DFT results

Within r²SCAN+D3(BJ), phosphorus replacing nitrogen in hexagonal Sr$_{3}$NBi [P6$_{3}$/mmc] (1 in 6) is found to have an energy of substitution of 0.8 eV. Within OFR2, germanium replacing phosphorus (site 4 of 6) in monoclinic Ga$_{7}$P$_{6}$As [Cm] (1 in 12) (remark: doubtful: it includes the strain energy of another functional's geometry) is found to have an energy of substitution of 1.6 eV. Within r2SCAN, V substituting for Ta (site 2 of 2) in SrTa4O11 [P6322] (1 in 8) is found to have an energy of substitution of 2.8 eV. Within r2SCAN, gadolinium replacing barium (site 1 of 2) in orthorhombic barium metatitanate [C222$_{1}$] (1 in 6) is found to have an energy of substitution of 0.3 eV. Within rev-vdW-DF2, copper replacing silicon in C40 chromium disilicide [P6$_{2}$22] (1 in 18) (remark: doubtful: it includes the strain energy of another functional's geometry) is found to have an energy of substitution of 0.9 eV. Bismuth replacing calcium (site 1 of 3) in monocalcium silicate-walstromite (1 in 6) was studied in SevenNet-0 (machine-learned potential), where its energy of substitution equals 5.6 eV. Arsenic replacing germanium in orthorhombic Ba$_{5}$Ge$_{2}$Bi [Fmmm] (1 in 8) was studied in LDA (remark: doubtful: it includes the strain energy of another functional's geometry), where its energy of substitution equals -1.2 eV. Oxygen replacing nitrogen in cubic Mn$_{8}$N [Fm$\bar{3}$m] (1 in 4) was studied in PBEsol (remark: doubtful), where its energy of substitution equals -0.4 eV.